compound & symmetry & case & theory & remark & result \\
\hline
PdNi2 (100) surface & Immm, no. 71 & 6.5 Å thin film & DFT-LDA & - & density of states within about 0.2 eV of the Fermi level 1.867 states/eV per atom; spin polarisation near the Fermi level -74.33 %; largest spin moment on one atom 0.825 μB \\
InGa2BNP3 & P1, no. 1 & - & B3LYP & doubtful: it includes the strain energy of another functional's geometry & energy of mixing from Ga3BNP3 and In3BNP3 in the Cm structure 35.93 meV/atom \\
VMnRuZn (110) surface & F-43m, no. 216 & 6.2 Å thin film & r2SCAN meta-GGA & doubtful & density of states within about 0.2 eV of the Fermi level 0.683 states/eV per atom; spin polarisation near the Fermi level -24.41 %; largest spin moment on one atom 3.955 μB \\
Mg2PdAu4Zn & P4/mmm & neutral Zn-on-Mg antisite (next to 8 Au and 4 Zn), 32-atom cell, from the pure elements & r2SCAN meta-GGA & - & formation energy 0.7 eV \\